Computed values

YScGa2N4 (space group C2/m), fixed YScIn2N4 cell; r2SCAN+D3(BJ)-ATM (remark: without LO-TO splitting); maximum zone-center phonon frequency (no LO-TO splitting) 581 cm⁻¹
Hf5Ga2C3 (space group R-3m), pressure: 4 GPa; TASK; DOS within ~0.2 eV of EF 0.198 states/eV per atom
ScTaC2 (space group R-3m); PET-OMat-S (machine-learned potential); K0 231 GPa
Cs4Sn3PbSb4 (space group P3m1), (10-10) plane strained biaxially by -1.6%; r2SCANh; computed smallest direct gap 0.616 eV
BaRa2PbF8 (space group P4/mmm); PBE0-1/3+SOC; computed band gap 7.6 eV
Cu2TiF6 (space group P-31m); PET-MAD-S 1.6+D3(BJ) (machine-learned potential); E_f -2.5 eV atom⁻¹
TaMo4CN4 (space group P3m1); DFT-PBEsol; DOS within ~0.2 eV of EF 0.381 states/eV per atom; arithmetic mean of the Voigt and Reuss shear moduli 215.6 GPa; Hill Young's modulus EH 542.4 GPa; stiffness matrix element C11 670.3 GPa; stiffness matrix element C12 181.7 GPa; stiffness matrix element C13 217.5 GPa
BaPtO3 (space group Cmcm); DD-RSH-CAM; computed smallest direct gap 3.177 eV
L21 NbRu2Al, ε_[111] = +1%, uniaxial; SevenNet-0 (machine-learned potential); ΔE vs. the undeformed cell 0.031 meV/atom; uniaxial stress (tension positive) 0.302 GPa
Na3WO3F3 (space group R3); DFT-r2SCAN; static dielectric constant κ 6
Sc4Zn3Mg (space group R-3m); DFT-PBEsol; lowest zone-center optical phonon frequency (negative if imaginary) 85.26 cm⁻¹; basal-plane ρe-ph at 300 K 41.82 μΩ cm; phonon contribution to the c-axis resistivity at 300 K 39.77 μΩ cm; e-ph coupling constant 0.281; electronic mean free path ℓ at 300 K 3.975 nm
Ti3Ir2CuGa2Al (space group Amm2); r2SCAN+SOC; DOS within ~0.2 eV of EF 0.406 states/eV per atom
HfZr7Si4 (space group Amm2); DFT-r2SCAN; E_f -0.8 eV atom⁻¹
NbMoSi (space group Fmmm); DFT-r2SCAN; DOS within ~0.2 eV of EF 0.796 states/eV per atom; isotropically averaged Drude plasma energy 4.134 eV; ρ × λ (directional average) 11.16 10⁻¹⁶ Ω m²
Ta2Nb4CN2 (space group C2); r2SCAN+SOC; DOS within ~0.2 eV of EF 0.307 states/eV per atom
Pd2Ni3In3 (space group P-62m); DFT-r2SCAN; theoretical density 9.471 g/cm³; mean NN distance 2.540 Å; length of lattice vector a 6.374 Å; unit cell dimension c 3.655 Å; mean Ni-site bond distance (CN = 12) 2.879 Å